Computed values

- C₂₆H₂₀N₂O₈ in No. 2: r2SCAN + SOC valence-band spin splitting 0.00 meV, valence-band linear Rashba/Dresselhaus spin-splitting coefficient 0.00 eV Å, spin splitting of the conduction band 0.00 meV, conduction-band spin-splitting coefficient α 0.00 eV Å
- TaRhPdPt in I-4m2: DFT (r2SCAN) zz component of the Pd electric-field-gradient tensor in its principal axis system -10.7 ×10²¹ V/m², quadrupole asymmetry parameter for palladium 0.00, Pd NQCC (absolute value) 171 MHz, Pd NQR frequency ν_NQR (highest line) 51.2 MHz
- La₃Rh₂Cu₂Ge₄ in No. 71: DFT (r2SCAN) unscreened intraband plasma energy 3.21 eV, smallest principal value of unscreened ħω_p 3.06 eV, ħω of the lowest plasmon 14.00 eV, solar absorptance α_s (opaque) 49 %, visible transmittance T_vis at a film thickness of 10 nm 31 %, bandwidth of hyperbolic dispersion 0.00 eV
- Na₃BaCa₂BiSb₂ in No. 38: hybrid DFT (HSE06) calculated energy gap 1.25 eV
- TlBaUS₄ in No. 107: hybrid DFT (HSE06) calculated lowest direct bandgap 2.16 eV
- TiPtIn in No. 189: DFT (r2SCAN) Pt–In nearest-neighbor distance 2.69 Å, Ti–Pt nearest-neighbor distance 2.85 Å
- CaAu5Al2 in Immm: DFT (r2SCAN) plasma frequency 5.78 eV, rms Fermi velocity ⟨v_F²⟩^(1/2) 9.03 ×10⁵ m/s, interconnect figure of merit ρλ 13.6 ×10⁻¹⁶ Ω m², plasma frequency along the direction where it is lowest 5.39 eV, max. plasma freq. 6.26 eV, ρλ product along the best axis 11.5 ×10⁻¹⁶ Ω m²
- GdCrB₄ in No. 55: DFT (r2SCAN) Gd 5d orbital occupancy per atom 2.1, occupied Gd 5d band centre relative to E_F -3.99 eV, Gd 4f orbital occupancy per atom 7.0, occupied Gd 4f band centre relative to E_F -4.34 eV, Cr 3d orbital occupancy per atom 4.9, occupied Cr 3d band centre relative to E_F -2.58 eV
- SrCa2MgRh in P4/mmm: DFT (r2SCAN) visible transmittance T_vis at a film thickness of 10 nm 43 %, bandwidth of hyperbolic dispersion 0.00 eV, average interband contribution to Im(ε) in the 800–2500 nm range 23
- KYS₂ in No. 166: r2SCAN+rVV10 electron DOS effective mass 1.4 m₀, effective density of states in the conduction band at 300 K 4.3e+19 cm⁻³, splitting between the lowest and second-lowest conduction bands 2.46 eV, m_h 0.88 m₀, effective hole mass for density of states calculations 1.7 m₀, N_V (300 K) 5.7e+19 cm⁻³
- TbAsO₄ in No. 141: DFT (r2SCAN) VB1–VB2 splitting 0.00 eV
- Ti₆InBi in No. 200: DFT (r2SCAN) cell volume per atom 18.7 Å3/atom
- Ca2BiF in P4/nmm: r2SCAN shifted to the HSE06 gap + SOC calculated optical absorption onset relative to E_g 0.59 eV, threshold energy for direct absorption of 10 per micrometer 2.65 eV, coefficient of direct absorption for 589 nm light 5.3 per μm, ideal solar cell efficiency for a 0.5 μm thick absorber with direct absorption only 17.1 %
- Zr3IrC in Cmcm: DFT (r2SCAN) ⟨V_Bader⟩(Zr) 14.5 Å3, ⟨V_Bader⟩(Ir) 28.8 Å3, ⟨V_Bader⟩(C) 14.9 Å3
- MnFe₂(PO₄)₃ in No. 6: r2SCAN+U ΔE_f -2.24 eV/atom
- Rh₃InAl₂ in No. 123: DFT (r2SCAN) average interband contribution to Im(ε) in the 800–2500 nm range 22